Simulation summary

| crystal | space group | method | Fermi-level density of states [per eV per atom] |
|---|---|---|---|
| HfTiMnRh | P4mm, no. 99 | DFT (r2SCAN) | 0.19 |
| Hf$_3$Zr$_2$As$_2$ | C2/m, no. 12 | DFT (r2SCAN) | 0.71 |